[RPBE] fcc Cu Σ9 (114)[1-10] symmetrical tilt grain boundary with O impurity, solute coverage of one atom per 1.08 nm² (remark: the same calculation in r2SCAN missed its lab check): E_seg at the most stable segregation site, relative to an interstitial site in bulk Cu (negative if bound) = -0.57 eV
[r2SCAN+rVV10] N at the coherent Cu(111)/bilayer h-BN interface, area per solute 0.66 nm², supercell with 1:1 surface cells, rotation angle 0°, in-plane strains in BN of 0.7% and 0.7% (remark: not checked against measurements; an idealized interface, with no sites tried inside the BN): E_seg at the most stable segregation site, relative to an interstitial site in bulk Cu (negative if bound) = -0.81 eV